DFT results

## Ba2CuLiSe6Y2 [Pm]
DFT-PBEsol results
E_form: -1.7 eV per atom

## S7Sn4Te [P3m1], freestanding sheet, number of layers: 1
DFT (LDA) results
E_form: -0.4 eV per atom

## CuGe2LaRh [I-4m2]
r2SCAN+SOC results
remark: doubtful: it includes the strain energy of another functional's geometry
E_form: -0.7 eV per atom

## Au2Mg4Sn [R-3m]
DFT (r2SCAN) results
E_form: -0.4 eV per atom

## CHfNZr [P3m1]
r2SCAN+SOC results
remark: doubtful: it includes the strain energy of another functional's geometry
E_form: -1.4 eV per atom

## AlGa3Pt2Si2Sr2 [C2]
DFT (LDA) results
remark: doubtful: it includes the strain energy of another functional's geometry
E_form: -0.7 eV per atom

## In2AlAs3 [C2221]
WC results
remark: doubtful: it includes the strain energy of another functional's geometry
E_form: -0.3 eV per atom

## CsIn3 [I-4m2]
DFT-PBEsol results
E_form: -0.2 eV per atom

## Bi2Ge2O7 [C2/m]
DFT (r2SCAN) results
E_form: -1.6 eV per atom

## AlCCrZr [P-6m2]
BLYP results
remark: doubtful: it includes the strain energy of another functional's geometry
E_form: -0.3 eV per atom

## BiCa4O14Sb3 [C2/m]
hybrid DFT (HSE06) results
E_form: -2.1 eV per atom

## CsRbAu2 [Amm2]
PET-OMat-S (machine-learned potential) results
E_form: -0.3 eV per atom